Computed values

r2SCAN+rVV10 run on In_n cluster (n = 6) adsorbed on a 1T-phase HfS₂ monolayer, unreacted adsorbed state (remark: this method missed its lab check; a larger cell may hold a lower, longer shape) finished: energy of the heaped or upright form less the flat-lying form = 0.39 eV
DFT (PBEsol) run on Bi_n cluster (n = 3) adsorbed on a 1T-phase PtSe₂ monolayer, unreacted adsorbed state (remark: the same calculation in r2SCAN+rVV10 missed its lab check) finished: energy of the heaped or upright form less the flat-lying form = 0.81 eV
r2SCAN+rVV10 run on Co_2 cluster adsorbed on the α-cristobalite SiO₂(101) surface at a coverage of 4.9 single silanols/nm², unreacted adsorbed state (remark: this method missed its lab check; may include a change of the surface itself) finished: energy of the heaped or upright form less the flat-lying form = -0.13 eV
DFT (PBEsol) run on 2-atom gold cluster supported on β-Si₃N₄(10-10) bearing 4.5 NH₂ and 4.5 NH per square nanometre, unreacted adsorbed state (remark: the same calculation in r2SCAN+rVV10 missed its lab check; may include a change of the surface itself) finished: energy of the heaped or upright form less the flat-lying form = 0.81 eV